Computed values

* hexagonal Ni₁₂Hf₂P₇ (P6̄, #174), W(Hf) center (18-fold site), 1 in 4: r2SCAN+SOC (remark: doubtful: it includes the strain energy of another functional's geometry) ΔE_sub 3.56 eV
* tetragonal SnZn₂GeAs₄ (I4̄, #82), Si(Sn) center, 1 in 5: DFT-PBEsol ΔE_sub -0.06 eV
* tetragonal cadmium indium oxide (CdIn₂O₄) (I4₁/amd, #141), Y(Cd) center, 1 in 4: DFT (r2SCAN) ΔE_sub -4.80 eV
* hexagonal CuCNS (P6₃mc, #186), Al(Cu) center, 1 in 18: DFT-PBEsol (remark: doubtful) ΔE_sub 2.29 eV
* tetragonal Al₃Zr₁₂Mg (P4/mmm, #123), In(Al) center (site 2 of 2), 1 in 6: DFT-PBEsol ΔE_sub 0.11 eV
* orthorhombic Si₅C₇ (Pmm2, #25), Bi(Si) center (site 4 of 5), 1 in 20: hybrid DFT (HSE06) (remark: doubtful: it includes the strain energy of another functional's geometry) ΔE_sub 7.39 eV
* tetragonal Ga₂Se₅ (I4/m, #87), Zn(Ga) center, 1 in 8: r2SCAN+D3(BJ) ΔE_sub 1.09 eV
* orthorhombic NiCo₅B₂ (Pmn2₁, #31), C(B) center (site 2 of 2), 1 in 8: DFT (r2SCAN) (remark: doubtful) ΔE_sub 1.32 eV
* tetragonal Hf₅Te₄ (I4/m, #87), Br(Te) center, 1 in 12: PET-MAD-S 1.6 (machine-learned potential) ΔE_sub 0.83 eV
* tetragonal AlPd₂Pt (I4/mcm, #140), Ga(Pt) center, 1 in 8: r2SCAN+rVV10 ΔE_sub -0.64 eV
* trigonal In₈Co (P31m, #157), Mg(In) center (next to 9 In), 1 in 24: DFT (LDA) (remark: doubtful: it includes the strain energy of another functional's geometry) ΔE_sub -0.04 eV
* orthorhombic Al₃GaZn₄La₂ (C222, #21), Hf(La) center, 1 in 6: PET-MAD-S 1.6 (machine-learned potential) ΔE_sub 2.29 eV
* elpasolite-type FeLiK₂F₆, O(F) center, 1 in 24: DFT (r2SCAN) ΔE_sub 2.95 eV
* rhombohedral Ni₄Ti₃ (R3̄, #148), Be(Ni) center (14-fold site), 1 in 16: DFT (r2SCAN) ΔE_sub 0.40 eV
* trigonal Ti₂HfSiC₄ (P3m1, #156), In(Ti) center (site 1 of 2), 1 in 8: DFT-PBEsol ΔE_sub 3.77 eV
* orthorhombic La₄GeTe₃ (Cmmm, #65), Se(Te) center (site 2 of 2), 1 in 12: DFT (LDA) (remark: doubtful: it includes the strain energy of another functional's geometry) ΔE_sub -0.79 eV